First-principles data

hydroxylated monoclinic ZrO2(-111), with 4.5 bridging OH per nm², B atom (bonded to 3 Cl, and to O of the surface) of intact adsorbed BCl3, coverage 0.75 per nm²
functional: r²SCAN+rVV10
remark: a bond of the surface opens
shortest bond length B-Cl: 1.88 Å
longest bond length B-Cl: 1.93 Å
bond length B-O (to the surface): 1.40 Å
height above the adsorbate-free surface's top heavy atom: 0.6 Å